Simulation summary

amorphous Hf0.88Ba0.12O0.92N0.64 by r²SCAN+rVV10 (remark: a learned potential made the glass) -> harmonic heat capacity (100 K) 0.115 J/(g K), harmonic heat capacity (150 K) 0.163 J/(g K), harmonic heat capacity (200 K) 0.200 J/(g K), harmonic heat capacity (250 K) 0.228 J/(g K), harmonic heat capacity (300 K) 0.249 J/(g K), harmonic heat capacity (400 K) 0.276 J/(g K)